Calculated properties

| compound | system | theory | remark | result |
|---|---|---|---|---|
| baddeleyite (ZrO2) | Sr on the Zr site, total magnetization (μB): 2 for q = +2, 1 for q = +1, metastable minimum for q = +1 | DFT (r2SCAN) | the same atoms are lower as another defect; one charge would lose its carrier to a band; the host also self-traps holes; from an extrapolated curve; such barriers missed their lab check, and real ones can be far lower | hole capture barrier E_b (classical, CCD, initial charge state q = +1) 0.22 eV; Marcus activation energy for hole capture by the defect in charge state +1 0.23 eV |
| adsorbate-free β-Ga2O3(010) | C atom (in C2H5Zn; bonded to 3 H and C) of reacted ZnEt2 (split into C2H5Zn (on Ga and O) and C2H5 (on Ga)), surface coverage 0.73 nm⁻² | PBEsol ΔSCF on r²SCAN+rVV10 geometries | not checked against measurements; the surface is metastable, as it has a lower form; other products may be lower | shift in C 1s core-electron binding energy from that of C bonded to 3 H and C in gas-phase ZnEt2 0.14 eV |